Crystal & System & Functional & Remark & Saddle-point energy with respect to the gaseous reactant [eV] \\
\hline
the reaction SiBr2I2* → SiBr2I* + I* on Si-terminated C54-TiSi2(111) & - & RPBE//rev-vdW-DF2 & - & 0.70 \\
the reaction Si2H6* → 2 SiH3* on Mo(110) precovered with 10.7 O per nm² & 1.12 nm² cell & rev-vdW-DF2 & this method missed its lab check on clean surfaces' barriers; the layer has a lower arrangement that the search missed; the layer rearranges into a higher form than its reference, and a lower one may exist & -0.52 \\
*Si2H6 → *SiH3SiH2 + *H on Ru(0001) predosed with oxygen to 5.9 atoms nm⁻² & 1.02 nm² cell & optB88-vdW//rev-vdW-DF2 & the same calculation in rev-vdW-DF2 missed its lab check on clean surfaces' barriers & -3.44 \\
the reaction AlH2(EtCp)* → AlH2* + (EtCp)* on Al/Ir-terminated IrAl(110) & - & rev-vdW-DF2 & this method missed its lab check; the path may rise further; only an estimate, as no saddle converged & -3.33 \\
SiHCl3* → SiCl3* + H* on the Si-terminated NbSi2(10-12) surface & - & RPBE//rev-vdW-DF2 & the saddle is mainly another motion than the bond's breaking & 0.64 \\
reaction Al(CH3CH(CH2)CH3)2(CH2CHCH2)* → Al(CH3CH(CH2)CH3)(CH2CHCH2)* + CH3CH(CH2)CH3* on Al/Co-terminated CoAl(110) & - & rev-vdW-DF2 & this method missed its lab check & -2.79 \\
the reaction C2H2* → 2 CH* on Rh(111) precovered with 11.9 O per nm² & 1.01 nm² cell & optB88-vdW//rev-vdW-DF2 & the same calculation in rev-vdW-DF2 missed its lab check on clean surfaces' barriers; the layer rearranges into a higher form than its reference, and a lower one may exist; any barrier to entering the layer is left out & 0.14 \\
the reaction SiH3F* → SiH3* + F* on Ni/Si-terminated NiSi(111) & - & RPBE//rev-vdW-DF2 & - & 0.95 \\
oxygen transfer from adsorbed MoOBr4 to the Si-terminated (10-11) surface of hexagonal MoSi2 to form adsorbed MoBr4 & - & RPBE//rev-vdW-DF2 & only an estimate, as no saddle converged; further bonds break past the saddle & -1.13 \\
Si3H8* → SiH3SiH2* + SiH3* on Co/Si-terminated CoSi2(110) & - & optB88-vdW//rev-vdW-DF2 & the same calculation in rev-vdW-DF2 missed its lab check; a lower path, on which other bonds change too, may exist; it probably has a faster way to split; only an estimate, as no saddle converged; a reactant or product has no intact minimum & -0.37 \\
AlH2F* dissociation to AlHF* + H* on the (110) face of the γ phase of TiAl, Al-terminated & - & rev-vdW-DF2 & this method missed its lab check & -1.83 \\
reaction HI* → H* + I* on Al/Ni-terminated NiAl(110) precovered with 10.7 O per nm² & 0.94 nm² cell & rev-vdW-DF2 & this method missed its lab check on clean surfaces' barriers; the surface itself rearranges; any barrier to entering the layer is left out; the saddle is mainly another motion than the bond's breaking & -0.17 \\
loss of one Cl atom from adsorbed SiHCl3 to the Co(0001) surface, leaving SiHCl2* and Cl* & - & RPBE//rev-vdW-DF2 & it probably has a faster way to split; the saddle is mainly another motion than the bond's breaking; a reactant or product has no intact minimum; further bonds break past the saddle & 1.28 \\
reaction Cu(acac)2* → Cu(CH3C(O)CHC(CH2)O)(acac)* + H* on Al-terminated θ-CuAl2(001) precovered with 21.9 Cu per nm² & 1.83 nm² cell, acac: acetylacetonate & rev-vdW-DF2 & this method missed its lab check on clean surfaces' barriers; counts from the reactant's rearranged layer; the top may be too high, as its layer is in a higher form than the reactant's; the layer is metastable & -2.50 \\
elementary step Si2H6* → 2SiH3* on the Cu(111) surface & - & RPBE//rev-vdW-DF2 & it probably has a faster way to split & 0.12 \\
SiClF3(a) → SiF3(a) + Cl(a) on the (110) face of CsCl-prototype RuSi terminated by both Ru and Si & - & RPBE//rev-vdW-DF2 & - & 1.18 \\
reaction Ta(N(CH3)2)5* → Ta(CH3NCH2)(N(CH3)2)4* + H* on N-terminated ε-TaN(10-11) & - & RPBE//rev-vdW-DF2 & - & 1.14 \\
the reaction SiH2Cl2* → SiHCl2* + H* on Co/Si-terminated CoSi(100) precovered with 20.5 Co per nm² & 1.17 nm² cell & optB88-vdW//rev-vdW-DF2 & the same calculation in rev-vdW-DF2 missed its lab check on clean surfaces' barriers; the saddle is mainly another motion than the bond's breaking; further bonds break past the saddle & -0.65 \\
reaction [CH3][N]1[SiH]2[N]([CH3])[C]12[CH3]* → cyclo[C(CH3)N(CH3)SiHN(CH3)]* on Ir(111) & - & optB88-vdW//rev-vdW-DF2 & the same calculation in rev-vdW-DF2 missed its lab check; it probably has a faster way to split; further bonds break past the saddle & -3.53 \\
the reaction SiBr3N(CH3)2* → SiBr2N(CH3)2* + Br* on Si-terminated TiSi(210) (axes b < c < a) & - & RPBE//rev-vdW-DF2 & the saddle is mainly another motion than the bond's breaking & 0.82 \\
the reaction cyclo[CH(CH3)CH2CH2CH2CH2]* → cyclo[C(CH3)CH2CH2CH2CH2]* + H* on Al/Sc-terminated Al3Sc(111) & - & RPBE//rev-vdW-DF2 & - & 1.79 \\